## PbCdSeTe [R3m, rhombohedral]
DFT (r2SCAN) results
ρ_calc: 5.961 g/cm³
average nearest-neighbour interatomic distance: 2.826 angstrom
a-axis length: 4.404 angstrom
cell length c: 26.18 angstrom
average of the 4 shortest interatomic distances from the Pb site: 3.117 angstrom

## VBiSe4 [P-6m2, hexagonal]
PET-OMat-S (machine-learned potential) results
remark: doubtful: it includes the strain energy of another functional's geometry
formation energy from the elements: -0.2 eV/atom